BiInZnNi(11-20) surface in P3m1, no. 156, 4.3 Å thin film
functional: DFT-PBEsol
E_surf: 0.82 J/m2

chalcopyrite MgSnAs2 in I-42d, (110) surface, 8.7 Å film
functional: PBEsol+D3(BJ)
remark: doubtful: it includes the strain energy of another functional's geometry
E_surf: 0.84 J/m2

FeAsS(001) surface in P2_1/c, no. 14, 5.2 Å thin film
functional: PET-MAD-S 1.6 (machine-learned potential)
E_surf: 1.07 J/m2

GaInAsSb(11-20) surface in P3m1, no. 156, 4.3 Å thin film
functional: PET-OMat-S (machine-learned potential)
E_surf: 0.34 J/m2

AlIn5As6 in Cm, (010) surface, 19.2 Å film
functional: PET-OMAD-S (machine-learned potential)
E_surf: 0.52 J/m2

α-quartz SiO2(0001) surface in P3_221, no. 154, 5.4 Å thin film
functional: PET-OMat-S (machine-learned potential)
E_surf: 2.23 J/m2
measured: SiO2 (quartz, P3121): mean surface energy = 0.78 J/m² (powder)

RhVHf2(110) surface in P4/mmm, no. 123, 9.1 Å thin film
functional: CHGNet 0.3.0 (machine-learned potential)
E_surf: 1.22 J/m2

BP in R-3m, (11-20) surface, 6.4 Å film
functional: r2SCAN+D3(BJ)-ATM
E_surf: 2.25 J/m2